Calculated properties

r²SCAN predicts that a (105)-oriented KBaAg₂Po₄ surface (I4mm, #107) has a surface energy σ of 0.31 J m⁻².
r²SCAN predicts that a (100)-oriented Ba₂Ta₅O₉ surface (P4/mmm, #123) has a surface energy σ of 1.43 J m⁻².